| compound | space group | system | functional | E_surf [J m⁻²] |
|---|---|---|---|---|
| tetragonal KSn2Cl5 (102) surface | #140 | Sn-terminated, with Cl beneath | r2SCAN+rVV10 | 0.20 |
| NbS2 | R-3m | (10-110) surface, ending in half a plane of S over Nb | r2SCAN+rVV10 | 0.37 |
| C11b MoSi2 (101) surface | - | Si-terminated, with Mo beneath | DFT (r2SCAN) | 2.34 |
| orthorhombic Sc6Zn5Sn (100) surface | #65 | Sc6Zn5Sn-terminated, with Sc6Zn5Sn beneath | DFT (r2SCAN) | 1.33 |